DFT results

Within PBE, a Sb_As[0] center in trigonal InBSbAs [P3m1] (36-atom host supercell) is found to have a mean outward relaxation of the nearest neighbours around the defect of 0.147 Å and a largest host-atom relaxation distance of 0.147 Å.
Within LDA, a V_Al[0] center (next to 6 Al, 1 Cu and 4 Ni) in trigonal PtNi2Cu2Al5 [P3m1] (30-atom host supercell) is found to have a mean outward relaxation of the nearest neighbours around the defect of -0.096 Å and a largest host-atom relaxation distance of 0.347 Å.
Within r2SCAN, a V_Si[0] center (site 1 of 5) in rhombohedral SnSi13 [R3] (42-atom host supercell) is found to have a mean outward relaxation of the nearest neighbours around the defect of -0.313 Å and a largest host-atom relaxation distance of 0.921 Å.
Within PBEsol, a V_Si[0] center (site 5 of 11) in rhombohedral Ge3Si11 [R3m] (42-atom host supercell) is found to have a mean outward relaxation of the nearest neighbours around the defect of -0.536 Å and a largest host-atom relaxation distance of 1.921 Å.
Within PBE+D3(BJ), a Mo_W[0] center (site 3 of 3) in trigonal W3MoS2Se6 [P3m1] (36-atom host supercell) is found to have a mean outward relaxation of the nearest neighbours around the defect of -0.001 Å and a largest host-atom relaxation distance of 0.005 Å.
An Al_Ga[0] center (next to 3 As and 1 P) in monoclinic Al3Ga2P3As2 [Cm] (30-atom host supercell) was studied in PBEsol, where its mean outward relaxation of the nearest neighbours around the defect equals 0.004 Å and its largest host-atom relaxation distance equals 0.011 Å.
Within PBE, a V_Si[0] center in diamond cubic Si (32-atom host supercell) is found to have a mean outward relaxation of the nearest neighbours around the defect of -0.092 Å and a largest host-atom relaxation distance of 0.092 Å.
Within LDA, a V_Ga[0] center (next to 4 P) in trigonal Ga2AlP2As [P3m1] (24-atom host supercell) is found to have a mean outward relaxation of the nearest neighbours around the defect of -0.162 Å and a largest host-atom relaxation distance of 0.237 Å.
Within PBE, a V_W[0] center in trigonal Hf2Nb3WN6 [P3m1] (48-atom host supercell) is found to have a mean outward relaxation of the nearest neighbours around the defect of 0.089 Å and a largest host-atom relaxation distance of 0.120 Å.
A V_As[0] center in orthorhombic In4P3As [Amm2] (32-atom host supercell) was studied in PBEsol, where its mean outward relaxation of the nearest neighbours around the defect equals -0.319 Å and its largest host-atom relaxation distance equals 0.400 Å.
A neutral As vacancy (site 6 of 7) in GaAl6As7 [Cm] (42-atom cell) was studied in PBE, where its mean outward relaxation of the nearest neighbours around the defect equals -0.277 Å and its largest host-atom relaxation distance equals 0.463 Å.
Within r2SCAN, a V_N[0] center (site 3 of 3) in trigonal Sc5GaN6 [P-3m1] (48-atom host supercell) is found to have a mean outward relaxation of the nearest neighbours around the defect of 0.058 Å and a largest host-atom relaxation distance of 0.062 Å.